HfZr2Ti3N6 (C2/m) by HISS -> calculated band gap 0.0 eV
GeCu₂O₄ (Fddd, #70), under biaxial strain of +2% in the (110) plane by HISS -> calculated band gap 4.3 eV
Li₂BeSnSe₄ (I4̄, #82) by DFT-PBEsol -> calculated band gap 1.8 eV
Bi₃ScS₃Te₃ (Pm, #6) by HSE06+D3(BJ) -> calculated band gap 1.2 eV